DFT results

DD-r²SCAN predicts that Cl on O's site next to Ga on Zr's site in monoclinic ZrO2 (space group P21/c) (in its lowest form at each charge) (remark: not checked against measurements) has a ΔV_rel (q = -2, E_F = E_V) of 9.3 Å³, a relaxation volume in charge state -2 with the Fermi level at the conduction band minimum of 8.7 Å³, a strain derivative of the defect formation energy, dE_f/dε, for biaxial tension in the (001) plane, q = -2, E_F at the VBM of -144 meV/% and a dE^f/dε under [100] uniaxial tension, charge state -2, E_F = E_V of -70 meV/%.
HSE predicts that Sc at the Sn position in rutile SnO2 (space group P4_2/mnm) (lowest-energy configuration for each charge state) (remark: not checked against measurements) has a ΔV_rel (q = -1, E_F = E_V) of 2.4 Å³, a relaxation volume in charge state -1 with the Fermi level at the conduction band minimum of -6.4 Å³, a strain derivative of the defect formation energy, dE_f/dε, for biaxial tension in the (001) plane, q = -1, E_F at the VBM of -43 meV/% and a dE^f/dε under [100] uniaxial tension, charge state -1, E_F = E_V of -9 meV/%.
r²SCAN predicts that a complex of an O vacancy and Zn at the Al position in sapphire (Al2O3) (lowest-energy configuration for each charge state) (remark: not checked against measurements) has an Ω_rel at q = 0 of 3.1 Å³.
DD-r²SCAN predicts that a complex of a F vacancy and La at the Ca position in CaF2 (space group Fm-3m) (lowest-energy configuration for each charge state) (remark: not checked against measurements) has a ΔV_rel (q = -1, E_F = E_V) of 18.9 Å³ and a relaxation volume in charge state -1 with the Fermi level at the conduction band minimum of 7.5 Å³.
HSE predicts that a complex of an O vacancy and S at the O position in m-HfO2 (lowest-energy configuration for each charge state) (remark: not checked against measurements) has a ΔV_rel (q = +2, E_F = E_V) of 8.2 Å³, a relaxation volume in charge state +2 with the Fermi level at the conduction band minimum of 8.3 Å³, a strain derivative of the defect formation energy, dE_f/dε, for biaxial tension in the (001) plane, q = +2, E_F at the VBM of -145 meV/% and a dE^f/dε under [100] uniaxial tension, charge state +2, E_F = E_V of -52 meV/%.
DD-r²SCAN predicts that a complex of a C self-interstitial and P at the Si position in 4H-SiC (lowest-energy configuration for each charge state) (remark: the spin is unsure; not checked against measurements) has a ΔV_rel (q = +1, E_F = E_V) of 10.6 Å³, a relaxation volume in charge state +1 with the Fermi level at the conduction band minimum of 11.1 Å³, a strain derivative of the defect formation energy, dE_f/dε, for biaxial tension in the (001) plane, q = +1, E_F at the VBM of -288 meV/%, a minimum ∂E_form/∂ε over orientations, uniaxial tension along [100] with lateral relaxation, charge state +1, Fermi level at E_v of -159 meV/% and a max ∂E_form/∂ε for [100] uniaxial stress, tension positive, maximum taken over orientations, charge state q = +1, ε_F = VBM of -26 meV/%.
DD-r²SCAN gives a complex of Si at the In position and O at the P position in InP (lowest-energy configuration for each charge state) a ΔV_rel (q = +2, E_F = E_V) of -12.1 Å³, a relaxation volume in charge state +2 with the Fermi level at the conduction band minimum of 16.0 Å³, a lower bound over defect orientations of the formation energy change per unit tensile biaxial strain in the (001) plane, charge +2, Fermi level at VBM of 16 meV/%, a largest (most positive) strain derivative of the formation energy among defect orientations, (001) biaxial tension, charge state +2, Fermi level at the valence band maximum of 114 meV/%, a minimum ∂E_form/∂ε over orientations, uniaxial tension along [110] with lateral relaxation, charge state +2, Fermi level at E_v of -10 meV/% and a max ∂E_form/∂ε for [110] uniaxial stress, tension positive, maximum taken over orientations, charge state q = +2, ε_F = VBM of 92 meV/%.
HSE predicts that Ta at the Ga position in CuAu-type In0.5Ga0.5As (alloy with ordered site occupancies, energetically preferred defect structure taken separately for each charge) (remark: not checked against measurements) has a ΔV_rel (q = +2, E_F = E_V) of 11.8 Å³, a relaxation volume in charge state +2 with the Fermi level at the conduction band minimum of 45.0 Å³, a strain derivative of the defect formation energy, dE_f/dε, for biaxial tension in the (001) plane, q = +2, E_F at the VBM of -126 meV/% and a sensitivity of the formation energy to tensile strain along [100] of the tetragonal unit cell with transverse directions stress-free, charge state +2, E_F = VBM of -61 meV/%.
DD-r²SCAN predicts that N on Ge's site next to S on Ge's site in diamond-cubic Ge (space group Fd-3m) (in its lowest form at each charge) has a ΔV_rel (q = +1, E_F = E_V) of -18.3 Å³, a relaxation volume in charge state +1 with the Fermi level at the conduction band minimum of -10.5 Å³, a strain derivative of the defect formation energy, dE_f/dε, for biaxial tension in the (001) plane, q = +1, E_F at the VBM of 110 meV/%, a minimum ∂E_form/∂ε over orientations, uniaxial tension along [110] with lateral relaxation, charge state +1, Fermi level at E_v of -24 meV/% and a max ∂E_form/∂ε for [110] uniaxial stress, tension positive, maximum taken over orientations, charge state q = +1, ε_F = VBM of 132 meV/%.
r²SCAN gives a complex of an O vacancy and C at the N position in sinoite (Si2N2O) (lowest-energy configuration for each charge state) (remark: not checked against measurements) a ΔV_rel (q = +1, E_F = E_V) of 9.4 Å³, a relaxation volume in charge state +1 with the Fermi level at the conduction band minimum of 20.1 Å³, a strain derivative of the defect formation energy, dE_f/dε, for biaxial tension in the (001) plane, q = +1, E_F at the VBM of -84 meV/% and a dE^f/dε under [100] uniaxial tension, charge state +1, E_F = E_V of 58 meV/%.
DD-r²SCAN gives a complex of Si at the Y position and Ge at the Y position in cubic Y2O3 (space group Ia-3) (lowest-energy configuration for each charge state) (remark: not checked against measurements) a ΔV_rel (q = +2, E_F = E_V) of -23.7 Å³, a relaxation volume in charge state +2 with the Fermi level at the conduction band minimum of -14.3 Å³, a lower bound over defect orientations of the formation energy change per unit tensile biaxial strain in the (001) plane, charge +2, Fermi level at VBM of 114 meV/%, a largest (most positive) strain derivative of the formation energy among defect orientations, (001) biaxial tension, charge state +2, Fermi level at the valence band maximum of 322 meV/%, a minimum ∂E_form/∂ε over orientations, uniaxial tension along [110] with lateral relaxation, charge state +2, Fermi level at E_v of -13 meV/% and a max ∂E_form/∂ε for [110] uniaxial stress, tension positive, maximum taken over orientations, charge state q = +2, ε_F = VBM of 147 meV/%.
r²SCAN gives a complex of a K interstitial and C at the O position in α-quartz SiO2 (lowest-energy configuration for each charge state) (remark: not checked against measurements) an Ω_rel at q = 0 of 31.4 Å³.
HSE gives a complex of Mg at the Si position and Hf at the Si position in β-Si3N4 (lowest-energy configuration for each charge state) (remark: not checked against measurements) a ΔV_rel (q = -1, E_F = E_V) of 19.7 Å³ and a relaxation volume in charge state -1 with the Fermi level at the conduction band minimum of 17.5 Å³.
DD-r²SCAN gives a complex of a N vacancy and Zn at the Ga position in GaN (lowest-energy configuration for each charge state) (remark: not checked against measurements) a ΔV_rel (q = +2, E_F = E_V) of 10.5 Å³, a relaxation volume in charge state +2 with the Fermi level at the conduction band minimum of 22.6 Å³, a strain derivative of the defect formation energy, dE_f/dε, for biaxial tension in the (001) plane, q = +2, E_F at the VBM of -272 meV/%, a minimum ∂E_form/∂ε over orientations, uniaxial tension along [100] with lateral relaxation, charge state +2, Fermi level at E_v of -103 meV/% and a max ∂E_form/∂ε for [100] uniaxial stress, tension positive, maximum taken over orientations, charge state q = +2, ε_F = VBM of -85 meV/%.
GGA-PBEsol predicts that a complex of a single vacancy and a substitutional Sb dopant in C (space group Fd-3m) (most stable configuration on the diffusion path) (remark: depends on the cell's size; the same calculation in r2SCAN missed its lab check) has a ΔV_rel (q = -1, E_F = E_V) of 10.6 Å³ and a relaxation volume in charge state -1 with the Fermi level at the conduction band minimum of 9.8 Å³.
r²SCAN predicts that a complex of a substitutional Zn dopant and a substitutional Bi dopant in Si (lowest-energy configuration for each charge state) has an Ω_rel at q = 0 of 16.4 Å³, a minimum dE_f/dε over defect orientations for biaxial tensile strain in the (001) plane, charge state 0 of -146 meV/%, a largest (most positive or least negative) strain derivative of the formation energy among defect orientations, (001) biaxial tension, q = 0 of -116 meV/%, a strain derivative of the defect formation energy for uniaxial stress along [110] (tensile strain positive), charge state 0, minimum over defect orientations of -92 meV/% and a highest slope of formation energy vs. tensile strain among defect orientations, uniaxial stress along [110], charge 0 of -36 meV/%.
HSE gives a complex of a H interstitial and Hf at the La position in hexagonal La2O3 (lowest-energy configuration for each charge state) (remark: not checked against measurements) an Ω_rel at q = 0 of 2.2 Å³, a formation energy sensitivity to equibiaxial tensile strain in the (001) plane for the defect with charge 0, ∂E_form/∂ε of 86 meV/%, a strain derivative of the defect formation energy for uniaxial stress along [100] (tensile strain positive), charge state 0, minimum over defect orientations of -14 meV/% and a highest slope of formation energy vs. tensile strain among defect orientations, uniaxial stress along [100], charge 0 of 29 meV/%.
r²SCAN gives one excess Si atom in PdSi (space group Pnma) (occupying a Pd site after displacing its Pd atom) an Ω_rel (supercell size: 192 sites) of 21.2 Å³, a nearest defect atom–Si distance of 2.32 Å and a net atomic charge of the Si defect atom from Bader analysis of 0.27 e.
HSE predicts that Be on Al's site next to a vacancy of As in zinc-blende AlAs (space group F-43m) (in its lowest form at each charge) (remark: not checked against measurements) has a ΔV_rel (q = -1, E_F = E_V) of -25.9 Å³, a relaxation volume in charge state -1 with the Fermi level at the conduction band minimum of -22.5 Å³, a lower bound over defect orientations of the formation energy change per unit tensile biaxial strain in the (001) plane, charge -1, Fermi level at VBM of 82 meV/%, a largest (most positive) strain derivative of the formation energy among defect orientations, (001) biaxial tension, charge state -1, Fermi level at the valence band maximum of 151 meV/%, a minimum ∂E_form/∂ε over orientations, uniaxial tension along [110] with lateral relaxation, charge state -1, Fermi level at E_v of 22 meV/% and a max ∂E_form/∂ε for [110] uniaxial stress, tension positive, maximum taken over orientations, charge state q = -1, ε_F = VBM of 126 meV/%.
DD-r²SCAN predicts that a complex of Ca at the La position and Ca at the La position in rhombohedral perovskite AlLaO3 (lowest-energy configuration for each charge state) (remark: rough, as the host's stress is far from linear; not checked against measurements) has a ΔV_rel (q = -1, E_F = E_V) of -3.8 Å³ and a relaxation volume in charge state -1 with the Fermi level at the conduction band minimum of -2.5 Å³.
GGA-PBEsol predicts that S at the Ru position in B2 AlRu (remark: not checked against measurements) has a relaxation volume of 4.7 Å³, a strain derivative of the formation energy under tensile biaxial strain in the (001) plane of -67 meV/% and a formation energy change per unit tensile strain under [100] uniaxial stress of -23 meV/%.
HSE gives a complex of As on the B site and As on the B site in zinc blende BAs (lowest-energy configuration for each charge state) (remark: not checked against measurements) an Ω_rel at q = 0 of 33.3 Å³, a minimum dE_f/dε over defect orientations for biaxial tensile strain in the (001) plane, charge state 0 of -515 meV/%, a largest (most positive or least negative) strain derivative of the formation energy among defect orientations, (001) biaxial tension, q = 0 of -350 meV/%, a strain derivative of the defect formation energy for uniaxial stress along [110] (tensile strain positive), charge state 0, minimum over defect orientations of -255 meV/% and a highest slope of formation energy vs. tensile strain among defect orientations, uniaxial stress along [110], charge 0 of -123 meV/%.
r²SCAN predicts that Bi on Ga's site in zinc-blende GaAs (space group F-43m) (in its lowest form at each charge) has a ΔV_rel (q = +1, E_F = E_V) of 22.5 Å³, a relaxation volume in charge state +1 with the Fermi level at the conduction band minimum of 40.2 Å³, a strain derivative of the defect formation energy, dE_f/dε, for biaxial tension in the (001) plane, q = +1, E_F at the VBM of -117 meV/% and a dE^f/dε under [110] uniaxial tension, charge state +1, E_F = E_V of -57 meV/%.
HSE predicts that Cl on O's site next to a vacancy of O in rutile GeO2 (space group P42/mnm) (in the lowest form on its migration path) (remark: not checked against measurements) has a ΔV_rel (q = +1, E_F = E_V) of 6.3 Å³ and a relaxation volume in charge state +1 with the Fermi level at the conduction band minimum of 14.8 Å³.